| Compound | Method | Remark | Mean d-band energy of surface-layer Cu relative to the Fermi energy [eV] |
|---|---|---|---|
| Cu(100) with 25% of its top-layer atoms replaced by Mg | r2SCAN+rVV10 | the added element's arrangement is assumed | -2.71 |